Computed values

We ran r²SCAN+D3(BJ) on GdHBr2 (P63/mmc) and found that its net magnetic moment μ is 1.8 μB per atom.
When cubic iron tantalum fluoride (FeTaF6) (Fm-3m) (uniaxial strain ∥ [001]: +1%) is calculated with DFT (PBEsol), the net magnetic moment μ is 0.4 μB per atom.
When monoclinic chromium copper telluride (CrCuTe4) (P2/m) (biaxial ε∥ = +3%, (100) plane) is calculated with HSEsol, the net magnetic moment μ is 0.5 μB per atom.
We ran DFT (PBEsol) on orthorhombic cadmium cobalt copper oxide (CdCoCu4O6) (Pmm2) (remark: not the ground state) and found that its net magnetic moment μ is 0.2 μB per atom.
We ran DFT (PBEsol) on tetragonal Hf4CoAg intermetallic (P4/mmm) and found that its net magnetic moment μ is 0.1 μB per atom.
When cubic Fe7Ga intermetallic (Fm-3m) is calculated with PBEsol+SOC, the net magnetic moment μ is 2.1 μB per atom.
We ran DFT (r2SCAN) on Co2Pt8ZnCd (I4/mmm) and found that its net magnetic moment μ is 0.5 μB per atom.
We ran DFT (PBEsol) on tetragonal yttrium niobium vanadium silicide (Y4NbV3Si4) (I-42m) (fixed Sc4NbV3Si4 cell) (remark: doubtful: two programs disagree under PBEsol) and found that its net magnetic moment μ is 0.1 μB per atom.